Formula & Space group & Method & Calculated max. energy gap near E$_{F}$ [eV] & Calculated energy gap between occupied and unoccupied states [eV] \\
\hline
Zn$_{3}$Cd$_{2}$Be$_{2}$S$_{7}$ & Cm, monoclinic & GW (G0W0 from r2SCAN) & 3.374 & 3.374 \\
ordered In$_{0.5}$Al$_{0.5}$P$_{0.25}$As$_{0.75}$ & P3m1, trigonal & evGW0@r2SCAN & 1.343 & 1.343 \\